Computed values

- Ta2WZrSe8 (space group P3m1): DFT-LDA (remark: doubtful: it includes the strain energy of another functional's geometry) formation energy -0.81 eV/atom
- SrYAl4 (space group F-43m): r2SCAN+D3(BJ) formation energy -0.40 eV/atom
- GaAlSe3 (space group R32): GGA-PBEsol formation energy -0.61 eV/atom
- Sc2Ge (space group P4/nmm): r2SCAN meta-GGA formation energy -0.79 eV/atom